{"formula": "intermetallic FeGa4Al", "sg": "I4/mcm", "case": "Cd-for-Al substitution, 1/4 substitution", "xc": "HSE06", "remark": "doubtful", "ΔE_sub [eV]": 0.66}
{"formula": "Zn2Cd4STe5", "sg": "P1", "case": "Al-for-Zn substitution (site 1 of 2), 1/6 substitution", "xc": "r2SCAN", "ΔE_sub [eV]": 1.05}
{"formula": "potassium arsenide (KAs2)", "sg": "C2/m", "case": "Cs-for-K substitution, 1/12 substitution", "xc": "SOGGA", "remark": "doubtful: it includes the strain energy of another functional's geometry", "ΔE_sub [eV]": 0.00}
{"formula": "yttrium boride (YB4)", "sg": "P4/mbm", "case": "vanadium-for-Y substitution, 1/8 substitution", "xc": "PBEsol", "ΔE_sub [eV]": 4.36}
{"formula": "hexagonal Cu3P", "case": "Sb-for-P substitution, 1/6 substitution", "xc": "r2SCAN", "ΔE_sub [eV]": 1.20}
{"formula": "Cr3Ir", "sg": "Pm-3n", "case": "Sn substituting for Ir, 1 in 8", "xc": "r2SCAN+rVV10+SOC", "ΔE_sub [eV]": 1.34}
{"formula": "SrMg5In2", "sg": "Immm", "case": "Al substituting for In, 1 in 6", "xc": "HSE06", "remark": "doubtful: it includes the strain energy of another functional's geometry", "ΔE_sub [eV]": 0.45}
{"formula": "γ-MoCuO4", "case": "In-for-Cu substitution (site 2 of 3), 1/6 substitution", "xc": "r2SCAN", "ΔE_sub [eV]": -2.15}
{"formula": "cubic Cu3N", "case": "Ge-for-N substitution, 1/8 substitution", "xc": "LDA", "remark": "doubtful: it includes the strain energy of another functional's geometry", "ΔE_sub [eV]": 1.72}
{"formula": "tantalum tungsten vanadium sulfide (TaWV2S8)", "sg": "Pmm2", "case": "Sb-for-vanadium substitution (site 1 of 2), 1/4 substitution", "xc": "TM", "remark": "doubtful: it includes the strain energy of another functional's geometry", "ΔE_sub [eV]": 4.28}
{"formula": "CuKCs4O2Se", "sg": "P4/mmm", "case": "Br-for-Se substitution, 1/4 substitution", "xc": "PBEsol", "ΔE_sub [eV]": -0.14}
{"formula": "intermetallic Nb3Al5", "sg": "P4/mmm", "case": "Ga-for-Al substitution (next to 6 Al and 6 Nb), 1/20 substitution", "xc": "r2SCAN+SOC", "ΔE_sub [eV]": 0.15}
{"formula": "In3P2As", "sg": "Pmm2", "case": "Ge substituting for As, 1 in 4", "xc": "PET-MAD-S 1.6+D3(BJ) (machine-learned potential)", "ΔE_sub [eV]": 1.48}
{"formula": "NaBi2", "sg": "Fd-3m", "case": "Ge substituting for Bi, 1 in 16", "xc": "PBEsol", "remark": "doubtful", "ΔE_sub [eV]": 0.61}
{"formula": "AgSbS", "sg": "Pnma", "case": "P-for-S substitution, 1/8 substitution", "xc": "HSE06", "ΔE_sub [eV]": 1.41}
{"formula": "tetragonal IrV", "case": "Sn-for-Ir substitution, 1/16 substitution", "xc": "HSE06", "ΔE_sub [eV]": 0.34}
{"formula": "trirutile Bi2MgO6", "case": "Ti-for-Mg substitution, 1/4 substitution", "xc": "mBEEF", "ΔE_sub [eV]": -2.74}
{"formula": "Hf3Zr3FeBi2", "sg": "P31m", "case": "Ti substituting for Zr, 1 in 9", "xc": "HSE06", "ΔE_sub [eV]": 0.13}
{"formula": "strontium lanthanum nickel oxide (SrLaNiO4)", "sg": "I4mm", "case": "Cd-for-Ni substitution, 1/5 substitution", "xc": "PBEsol", "remark": "doubtful: two programs disagree under PBEsol", "ΔE_sub [eV]": 1.32}
{"formula": "intermetallic HfCu4Zn4", "sg": "I4/mmm", "case": "In-for-Zn substitution, 1/12 substitution", "xc": "HSE06", "ΔE_sub [eV]": 0.20}
{"formula": "intermetallic Sc3ZrGa12", "sg": "P4/mmm", "case": "Nb-for-Sc substitution (site 2 of 2), 1/6 substitution", "xc": "PBEsol", "ΔE_sub [eV]": 1.44}
{"formula": "CaGeTe2", "sg": "R-3m", "case": "As-for-Te substitution, 1/14 substitution", "xc": "LDA", "remark": "doubtful: it includes the strain energy of another functional's geometry", "ΔE_sub [eV]": 1.27}
{"formula": "Sr2Ca6Ir", "sg": "Fm-3m", "case": "Zr substituting for Ca, 1 in 24", "xc": "BLYP", "remark": "doubtful: it includes the strain energy of another functional's geometry", "ΔE_sub [eV]": 0.97}
{"formula": "2H-MoTe2", "sg": "P6_3/mmc", "case": "Ti-for-Mo substitution, 1/8 substitution", "xc": "SCAN+rVV10", "remark": "doubtful: it includes the strain energy of another functional's geometry", "ΔE_sub [eV]": -0.51}
{"formula": "niobium selenide (NbSe2)", "sg": "P6_3/mmc", "case": "Ge-for-Nb substitution (site 1 of 2), 1/12 substitution", "xc": "rVV10", "ΔE_sub [eV]": 2.61}
{"formula": "beta-TiAl2O5", "case": "W-for-Ti substitution, 1/6 substitution", "xc": "LDA", "remark": "doubtful: it includes the strain energy of another functional's geometry", "ΔE_sub [eV]": 5.34}
{"formula": "2H-WTe2", "case": "Bi-for-Te substitution, 1/16 substitution", "xc": "PET-OMAD-S (machine-learned potential)", "remark": "doubtful: it includes the strain energy of another functional's geometry", "ΔE_sub [eV]": 1.02}
{"formula": "L12 Ru3Nb", "case": "Pt-for-Ru substitution, 1/24 substitution", "xc": "SG4", "remark": "doubtful: it includes the strain energy of another functional's geometry", "ΔE_sub [eV]": -1.15}
{"formula": "SrMgTiPt2", "sg": "I-4m2", "case": "Ca substituting for Mg, 1 in 5", "xc": "r2SCAN+D3(BJ)-ATM", "ΔE_sub [eV]": 0.69}
{"formula": "PtAg3", "sg": "Pm-3m", "case": "In substituting for Ag, 1 in 24", "xc": "r2SCAN+SOC", "remark": "doubtful: it includes the strain energy of another functional's geometry", "ΔE_sub [eV]": -1.19}
{"formula": "SrCa3Hf4O12", "sg": "Pm", "case": "Ba substituting for Ca (site 2 of 3), 1 in 6", "xc": "optB88-vdW", "remark": "doubtful: it includes the strain energy of another functional's geometry", "ΔE_sub [eV]": 0.61}
{"formula": "MgScPtCu", "sg": "F-43m", "case": "Ga substituting for Pt, 1 in 8", "xc": "GAM", "remark": "doubtful", "ΔE_sub [eV]": 0.58}